Computed values

CdSe (11-20) surface [P63mc, No. 186] by r²SCAN → ionization potential 6.0 eV; vs lab value: CdSe (wurtzite, P63mc): ionisation energy 6.62 eV (photothreshold)
FePO4 [Imma], (011) surface by r2SCAN+U → ionization potential 8.2 eV
ZrTe4 (001) surface [P21/m, No. 11] by r2SCAN+rVV10 → ionization potential 4.7 eV
Cs3BAs2 (11-1) surface [C2/c, No. 15] by r²SCAN → ionization potential 2.8 eV
Ca(BrO3)2·H2O [P21/c], (100) surface by r²SCAN → ionization potential 7.3 eV
GaNbI8 [C2/m], (11-1) surface by r2SCAN+U → ionization potential 6.4 eV
BaCd2O3 (100) surface [Imm2, No. 44] by r²SCAN → ionization potential 4.6 eV
Mg3VO4 [P2/c], (121) surface by r2SCAN+U → ionization potential 2.5 eV
Rb2Sc2In2O7 (0001) surface [P-31m, No. 162] by r²SCAN → ionization potential 3.6 eV
arsenopyrite-type RuSbS (010) surface by r2SCAN+rVV10 → ionization potential 4.9 eV
CsTlMnCl4 [P4/nmm], (001) surface by r2SCAN+U+rVV10 → ionization potential 5.1 eV
K2V3O8 (100) surface [P4bm, No. 100] by r²SCAN → ionization potential 4.6 eV
PbSnO3 (0001) surface [R-3, No. 148] by r2SCAN+rVV10 → ionization potential 5.7 eV
Ga2GeSe [I-42d], (110) surface by r2SCAN+rVV10 → ionization potential 5.1 eV
K2SiAs2 [Ibam], (010) surface by r2SCAN+rVV10 → ionization potential 2.7 eV
Ca3Ga4O9 (110) surface [Cmm2, No. 35] by r²SCAN → ionization potential 5.9 eV
NaGaTe2 (110) surface [I4/mcm, No. 140] by r2SCAN+rVV10 → ionization potential 4.0 eV
MgB2O4 (101) surface [Pbcn, No. 60] by r2SCAN+rVV10 → ionization potential 7.2 eV
KGdS4 [P4/nbm], (001) surface by r²SCAN → ionization potential 1.3 eV
In5S5Cl [P21/m], (101) surface by r²SCAN → ionization potential 5.7 eV
Ca3Al2O6 [I4/mmm], (001) surface by r²SCAN → ionization potential 4.4 eV
Ba4P2O (010) surface [Cmce, No. 64] by r²SCAN → ionization potential 2.8 eV
CsSbS2 [P21/c], (100) surface by r²SCAN → ionization potential 4.9 eV
AgZn2AlSe4 (102) surface [I-42m, No. 121] by r²SCAN → ionization potential 5.9 eV
Hg3BeS4 (001) surface [I-42m, No. 121] by r²SCAN → ionization potential 5.8 eV
orthorhombic-I ZrO2 [Pbca], (211) surface by r2SCAN+rVV10 → ionization potential 7.1 eV
Ba3Sn2P4 (10-1) surface [P21/c, No. 14] by r2SCAN+rVV10 → ionization potential 3.8 eV
SrCa2AlN3 (100) surface [P21/c, No. 14] by r²SCAN → ionization potential 2.0 eV
CaAl2O4 (010) surface [P21/m, No. 11] by r2SCAN+rVV10 → ionization potential 5.6 eV
Sc2O2Se (01-11) surface [P-3m1, No. 164] by r²SCAN → ionization potential 4.9 eV
C6O3N6 (120) surface [P212121, No. 19] by r2SCAN+rVV10 → ionization potential 7.9 eV
Cu6TaNbTe8 (110) surface [P-4m2, No. 115] by r²SCAN → ionization potential 4.5 eV